Simulation summary

CdSiP2 chalcopyrite, [110] axis strained uniaxially by +2.4% by r²SCAN → lattice parameter a 5.765 angstrom, lattice parameter c 10.32 angstrom, density ρ 3.922 g/cm³, average nearest-neighbor distance 2.335 angstrom, shortest P–neighbor distance in the first coordination shell 2.256 angstrom, first-shell P bond distance (max.) 2.596 angstrom [experiment: unstrained CdSiP2 (I-42d): density = 3.998 g/cm³ (X-ray); unstrained CdSiP2 (chalcopyrite, I-42d): a = 5.678, c = 10.431 Å (298 K)]
BaMg2Cu2 (I4/mmm), [001] axis strained uniaxially by -1.5% by r²SCAN → lattice parameter a 4.426 angstrom, lattice parameter c 12.00 angstrom, density ρ 4.423 g/cm³, average nearest-neighbor distance 2.831 angstrom, shortest Ba–neighbor distance in the first coordination shell 3.387 angstrom, first-shell Ba bond distance (max.) 3.728 angstrom
LaYGaAl (F-43m) by r²SCAN → lattice parameter a 7.380 angstrom, density ρ 5.362 g/cm³, average nearest-neighbor distance 3.196 angstrom
scheelite CaWO4 by r²SCAN → lattice parameter a 5.259 angstrom, lattice parameter c 11.36 angstrom, density ρ 6.088 g/cm³, average nearest-neighbor distance 1.906 angstrom [experiment: a = 5.25, c = 11.39 Å (scheelite), density = 6.1 g/cm³ (scheelite, specific gravity)]
Ti8NbVCo2 (I4/mmm) by GGA-PBEsol → lattice parameter a 4.310 angstrom, lattice parameter c 19.21 angstrom, density ρ 6.001 g/cm³, average nearest-neighbor distance 2.634 angstrom, shortest Co–neighbor distance in the first coordination shell 2.569 angstrom, first-shell Co bond distance (max.) 2.589 angstrom
MgCdZn3S5 (R3m), (0001)-plane biaxial strain: +1% by r²SCAN → lattice parameter a 3.943 angstrom, lattice parameter c 48.00 angstrom, density ρ 3.800 g/cm³, average nearest-neighbor distance 2.376 angstrom, shortest Zn–neighbor distance in the first coordination shell 2.333 angstrom, first-shell Zn bond distance (max.) 2.388 angstrom
LuNi2Si2 (I4/mmm) by r²SCAN → lattice parameter a 3.884 angstrom, lattice parameter c 9.448 angstrom, density ρ 8.120 g/cm³, average nearest-neighbor distance 2.415 angstrom, shortest Lu–neighbor distance in the first coordination shell 2.991 angstrom, first-shell Lu bond distance (max.) 3.058 angstrom
PN2F5 (P1) by rVV10 (remark: doubtful) → lattice parameter a 4.702 angstrom, lattice parameter b 4.971 angstrom, lattice parameter c 5.568 angstrom
Zn4S3Se (Cm) by r²SCAN → lattice parameter a 14.31 angstrom, lattice parameter b 3.855 angstrom, lattice parameter c 6.674 angstrom, density ρ 4.454 g/cm³, average nearest-neighbor distance 2.348 angstrom, conventional unit cell angle β 117.8 °
GaAlN2 (P3m1), at p = 6 GPa by GGA-PBEsol → lattice parameter a 3.117 angstrom, lattice parameter c 5.045 angstrom, density ρ 4.880 g/cm³, average nearest-neighbor distance 1.891 angstrom, shortest Al–neighbor distance in the first coordination shell 1.880 angstrom, first-shell Al bond distance (max.) 1.887 angstrom
W4Mo3 (R3m) by r²SCAN → lattice parameter a 4.472 angstrom, lattice parameter c 19.15 angstrom, density ρ 15.37 g/cm³, average nearest-neighbor distance 2.735 angstrom
RbLiCl2 (P4/nmm), +1.6% uniaxial strain along [001] by r²SCAN → lattice parameter a 4.760 angstrom, lattice parameter c 9.306 angstrom, density ρ 2.572 g/cm³, average nearest-neighbor distance 2.636 angstrom, shortest Rb–neighbor distance in the first coordination shell 3.338 angstrom, first-shell Rb bond distance (max.) 3.943 angstrom
GaAl3N4 (P3m1), at p = 5 GPa by r²SCAN → lattice parameter a 3.102 angstrom, lattice parameter c 9.991 angstrom, density ρ 4.122 g/cm³, average nearest-neighbor distance 1.884 angstrom, shortest Ga–neighbor distance in the first coordination shell 1.910 angstrom, first-shell Ga bond distance (max.) 1.954 angstrom
Au3SnBi2 (I4/mmm) by r²SCAN → lattice parameter a 4.122 angstrom, lattice parameter c 17.52 angstrom, density ρ 12.58 g/cm³, average nearest-neighbor distance 2.870 angstrom
Ca3SnSe4 (P4/mmm), (001)-plane biaxial strain: -0.8% by HSE → lattice parameter a 4.184 angstrom, lattice parameter c 12.01 angstrom, density ρ 4.383 g/cm³, average nearest-neighbor distance 2.959 angstrom, shortest Se–neighbor distance in the first coordination shell 2.959 angstrom, first-shell Se bond distance (max.) 3.025 angstrom
BN (F-43m) by r²SCAN → lattice parameter a 3.613 angstrom, density ρ 3.494 g/cm³, average nearest-neighbor distance 1.565 angstrom, shortest N–neighbor distance in the first coordination shell 1.565 angstrom, first-shell N bond distance (max.) 1.565 angstrom [experiment: a = 3.616 Å (c-BN, 298 K, X-ray structural analysis), density = 3.49 g/cm³ (cubic, polycrystal, compact pressed at 2440 C, no residual graphitic BN, water immersion)]
Sc2InP (C2/m) by r²SCAN → lattice parameter a 6.322 angstrom, lattice parameter b 3.649 angstrom, lattice parameter c 7.900 angstrom, density ρ 4.457 g/cm³, average nearest-neighbor distance 2.718 angstrom, average distance from P to its 6 nearest neighbors 2.580 angstrom
Mg7In (Fm-3m) by r²SCAN → lattice parameter a 8.958 angstrom, density ρ 2.633 g/cm³, average nearest-neighbor distance 3.167 angstrom
Zr2RuSi2 (Immm) by r²SCAN → lattice parameter a 3.834 angstrom, lattice parameter b 5.283 angstrom, lattice parameter c 8.255 angstrom, density ρ 6.747 g/cm³, average nearest-neighbor distance 2.562 angstrom, shortest Si–neighbor distance in the first coordination shell 2.394 angstrom
Ba2CN2Br2 (C2/m), (001)-plane biaxial strain: -1.5% by r²SCAN → lattice parameter a 10.21 angstrom, lattice parameter b 4.611 angstrom, lattice parameter c 7.973 angstrom, density ρ 4.222 g/cm³, average nearest-neighbor distance 2.255 angstrom, shortest Br–neighbor distance in the first coordination shell 3.245 angstrom
Ni5InP (P4/mmm) by r²SCAN → lattice parameter a 3.652 angstrom, lattice parameter c 6.366 angstrom, density ρ 8.589 g/cm³, average nearest-neighbor distance 2.327 angstrom
Ga4Te3Se (P3m1) by r²SCAN+D3(BJ) → lattice parameter a 3.998 angstrom, lattice parameter c 16.74 angstrom, density ρ 5.306 g/cm³, average nearest-neighbor distance 2.521 angstrom, shortest Te–neighbor distance in the first coordination shell 2.641 angstrom, first-shell Te bond distance (max.) 2.644 angstrom
Cd2HgSe2Te (Cm) by r²SCAN → lattice parameter a 7.699 angstrom, lattice parameter b 4.450 angstrom, lattice parameter c 10.87 angstrom, density ρ 6.340 g/cm³, average nearest-neighbor distance 2.694 angstrom, average distance from Cd to its 4 nearest neighbors 2.705 angstrom
Fe2P-type Pd2Si by r²SCAN → lattice parameter a 6.475 angstrom, lattice parameter c 3.496 angstrom, density ρ 9.455 g/cm³, average nearest-neighbor distance 2.461 angstrom [experiment: a = 6.48, c = 3.42 Å (C22), density = 9.59 g/cm³]
In4SeS3 (Cm), (100)-plane biaxial strain: +0.5% by r²SCAN+D3(BJ) → lattice parameter a 16.58 angstrom, lattice parameter b 3.936 angstrom, lattice parameter c 6.810 angstrom, density ρ 4.785 g/cm³, average nearest-neighbor distance 2.544 angstrom, shortest S–neighbor distance in the first coordination shell 2.524 angstrom
SrZnInCdGa (C2) by r²SCAN → lattice parameter a 6.275 angstrom, lattice parameter b 12.01 angstrom, lattice parameter c 4.442 angstrom, density ρ 6.309 g/cm³, average nearest-neighbor distance 2.814 angstrom, average distance from Ga to its 4 nearest neighbors 2.791 angstrom
Ba2TiMnSe6 (P-3m1), +2.25% biaxial strain in the (0001) plane by r²SCAN (remark: not the ground state) → lattice parameter a 7.209 angstrom, lattice parameter c 5.993 angstrom, density ρ 5.241 g/cm³, average nearest-neighbor distance 2.710 angstrom, shortest Ti–neighbor distance in the first coordination shell 2.558 angstrom, first-shell Ti bond distance (max.) 2.558 angstrom
HfNi6Sn (P-6m2) by r²SCAN → lattice parameter a 5.239 angstrom, lattice parameter c 4.223 angstrom, density ρ 10.74 g/cm³, average nearest-neighbor distance 2.518 angstrom
Ti2V2CN3 (Cmmm) by r²SCAN → lattice parameter a 5.919 angstrom, lattice parameter b 8.375 angstrom, lattice parameter c 2.961 angstrom, density ρ 5.694 g/cm³, average nearest-neighbor distance 2.057 angstrom
Ga2AlAs3 (P3m1), +3.6% biaxial strain in the (0001) plane by HSE → lattice parameter a 4.153 angstrom, lattice parameter c 19.54 angstrom, density ρ 4.451 g/cm³, average nearest-neighbor distance 2.479 angstrom, shortest Al–neighbor distance in the first coordination shell 2.477 angstrom, first-shell Al bond distance (max.) 2.516 angstrom
YHBrI (P63mc) by HSE06+D3 → lattice parameter a 3.898 angstrom, lattice parameter c 15.09 angstrom, density ρ 4.961 g/cm³, average nearest-neighbor distance 2.625 angstrom
CuAl2O4 spinel by r²SCAN → lattice parameter a 8.072 angstrom, average nearest-neighbor distance 1.914 angstrom, average distance from Al to its 6 nearest neighbors 1.909 angstrom [experiment: a = 8.086 Å (partly inverse spinel, inversion parameter 0.20)]